DFT results

Formula & Method & Forward barrier E$_a$,fwd, referenced to the adsorbed reactant [eV] \\
\hline
CH$_2$CH(a) → CH$_2$C(a) + H(a) on CoSi(100)-Co/Si & RPBE//rev-vdW-DF2 & 1.38 \\